Simulation summary

With DD-PBE0 on HSE06 geometries, we obtain for a Ta-on-Si substitution (Ta_Si) in zinc-blende Si0.5Ge0.5 (an ordered alloy, charge -1, spin 1, about Td symmetry, nucleus: Ta with 4 Ge at 2.52 Å, part of the defect and with the most spin) (remark: transition-metal guests' couplings missed their lab check; the orbital term is left out, and may be large; the isotropic part lacks core polarization) an axial component b of the ¹⁸¹Ta hyperfine tensor (A∥ = A_iso + 2b) of 0.00 MHz. Calculations on a Ta-on-Al substitution (Ta_Al) in corundum (Al2O3) (charge -1, spin 3/2, about C3 symmetry, nucleus: Ta with 6 O at 2.11 to 2.16 Å, part of the defect and with the most spin) with r2SCAN on HSE06 geometries (remark: transition-metal guests' couplings missed their lab check; the orbital term is left out, and may be large; the isotropic part lacks core polarization; in a test radical the isotropic part was over 25% off the all-electron value) yield an axial component b of the ¹⁸¹Ta hyperfine tensor (A∥ = A_iso + 2b) of -0.89 MHz.